wurtzite ZnO in P63mc, Sc migration by the vacancy mechanism, path: the lowest for long-range travel within one plane, on Zn's site, paired with a vacancy of Zn, charge -1; r2SCAN (remark: a rival form or path lies close; not checked against measurements); activation energy for migration under hydrostatic strain, volume change -1.5% 1.271 eV; activation energy for migration under hydrostatic strain, volume change +1.5% 1.184 eV; hopping barrier for (001) biaxial strain of -2% 1.156 eV; hopping barrier for (001) biaxial strain of +2% 1.271 eV; lowest migration barrier over all orientations with uniaxial stress along [100] giving -1% strain 1.202 eV; lowest migration barrier over all orientations with uniaxial stress along [100] giving +1% strain 1.229 eV
β-Si3N4 in P63/m, interstitial Ir, charge 0, spin 1/2, about C1 symmetry, nucleus: Si with 4 N at 1.72 to 1.77 Å, 2.69 Å from the atom with the most spin; r²SCAN on HSE06 geometries; ∫(ρ↑ − ρ↓) dV over the atom's Voronoi cell -0.004 electrons
the reaction Co(iPr-amd)2* → Co(CH3CH(CH3)NC(CH3)NC(CH3)CH3)(iPr-amd)* + H* on Co/Si-terminated CoSi(100) precovered with 5.1 Cl per nm², 1.56 nm² cell, iPr-amd: N,N'-diisopropylacetamidinate; harmonic transition-state theory on rev-vdW-DF2 (remark: this method missed its lab check on clean surfaces' barriers; any barrier to entering the layer is left out; may be too fast, as any rise to the separated fragments isn't counted); log10(sr) at 300 °C, with sr the reactive sticking coefficient without blocking by the layer -2.1
atomic I adsorbed on Si-terminated MnP-type RhSi(011) (axes b < a < c) precovered with 8.2 I per nm², A = 1.58 nm²; rev-vdW-DF2 (remark: this method missed its lab check on clean surfaces; the layer rearranges into a higher form than its reference, and a lower one may exist); adsorption energy ΔE_ads (exothermic negative) -1.26 eV; shift in adsorption energy vs. the clean surface (positive if weaker) 1.31 eV
rhenium in P6_3/mmc, no. 194, vacancy-mediated Rh diffusion, on the Re sublattice, in a pair with one Re vacancy; PBEsol on r²SCAN geometries (remark: not checked against measurements); migration energy for three-dimensional diffusion 2.17 eV; energy of the highest solute–vacancy exchange transition state above the lowest-energy solute–vacancy pair 2.17 eV; Eb(solute–vacancy), with Eb > 0 for attraction 0.06 eV
NH(a) → H(a) + N(a) on the Mo(321) surface with a preadsorbed NH layer of areal density 14.4 nm⁻², A = 1.11 nm²; rev-vdW-DF2 (remark: the layer rearranges into a higher form than its reference, and a lower one may exist; the search may have missed a lower arrangement of the layer); breaking N-H bond distance at the TS 1.44 angstrom; imaginary frequency of the transition state (magnitude, rigid slab) 1347 cm⁻¹; net charge on the adsorbate at the saddle point (Bader partitioning) -1.18 e; zero-point energy correction to the forward activation energy -0.14 eV
Ga2O3 in the amorphous phase, O atom (bonded to 3 Ga at 1.82 to 1.93 Å) (the lower in coupling of 2 such), quenched sample no. 8, free of defects; LAK on r²SCAN geometries (remark: such values missed their lab check; a learned potential made the glass; the sign means little, as η is near 1); ¹⁷O C_Q 3.91 MHz
isolated tantalum adatom on the (110) surface of copper subjected to 3% tensile biaxial strain; RPBE (remark: the same calculation in r2SCAN+rVV10 missed its lab check on metal adatoms; the adatom is metastable, as it's lower once it enters or rearranges the surface); E_ads (vs. isolated atom, negative = bound) -4.535 eV
elemental silicon in Fd-3m, no. 227, interstitial K at the perfect 60° dislocation, Burgers vector 1/2⟨110⟩, line along ⟨110⟩, glide plane (111), core structure: glide set, with a 5/7 ring and its core atoms paired along the line, one defect per 15.4 Å of line; r2SCAN (remark: this method missed its lab check; the clean dislocation would itself be charged); defect–dislocation binding energy for q = +1, positive for attraction 4.51 eV
AlS/α-In2Se3 heterostructure (GaSe-type monolayer on polar monolayer), 2×2 on √3×√3 cells, rotated by 30°, the polar layer strained to fit, the polar layer's dipole towards GaSe-type AlS, which lies on its fourfold side; optB86b-vdW (remark: not checked against measurements; sensitive to the choice of valence shells); layer-layer binding energy 15.74 meV/Å²; interlayer gap Δz between the interfacial atomic planes 3.400 angstrom
OH on the (111) surface of iridium precovered with 3.9 CO species per nm², A = 1.03 nm²; r²SCAN+rVV10//rev-vdW-DF2 (remark: the same calculation in rev-vdW-DF2 missed its lab check on clean surfaces); formation energy referenced to gas-phase H2O and H2 0.13 eV; shift in adsorption energy vs. the clean surface (positive if weaker) 0.04 eV
H/Nb(100) (single adatom); RPBE (remark: not checked against measurements); E_ads (vs. isolated atom, negative = bound) -2.866 eV
aqueous Si-O scission with H3PO4 as the etching species (SiF3-OSi(OH)3 cluster for SiO2), microsolvated by 2 extra waters, 1 mol/L etchant, associative route; ωB97M-V/SMD//B3LYP-D4 (remark: this method missed its lab check; a lower path may exist); gas-phase electronic contribution to the activation free energy at 25 °C -41.9 kJ/mol; continuum solvation component of the Gibbs free energy barrier at 25 °C 24.0 kJ/mol; zero-point energy contribution to the Gibbs free energy of activation at 25 °C 0.8 kJ/mol; thermal contribution to the activation enthalpy (excluding zero-point energy) at 25 °C -5.9 kJ/mol; entropic barrier −TΔS‡ at 25 °C 69.6 kJ/mol
a 4-atom Re cluster on bare CoSi2(111), ending in a Si-Co-Si trilayer, lowest form found, unreacted with the surface; RPBE (remark: the same calculation in r2SCAN+rVV10 missed its lab check; a much lower form counts as reacted only by a slightly stretched bond; rests on an intact structure that is metastable against reacting with the surface); energy gain per atom on clustering of isolated adatoms (positive if clustering is favorable) -0.47 eV; adatom detachment energy (one atom, final state an isolated adatom) 0.88 eV; energy per atom above the bulk-metal reference 1.11 eV; cohesive energy per atom of the adsorbed cluster, including its bonding to the surface, vs. free atoms (positive = bound) 5.93 eV; ΔE of fission into supported clusters of size 2 and 2 4.30 eV
Ge vacancy near the HfO2/Ge(001) interface, in Ge, d = 7.5 Å from interface 1 (top Ge(001) face/HfO2), site CN = 4 (Ge); r2SCAN (remark: one site in one model; shallow levels aren't counted); charge state of lowest formation energy with EF at the germanium valence band edge -1 e; equilibrium defect charge for the Fermi level at EC of Ge -2 e
SnS-type monolayer of PbSnSe2 (Sn and Se above, Pb and Se below), relaxed from a polar start; r2SCAN (remark: not checked against measurements); cation effective charge over the full polar displacement 4.8 e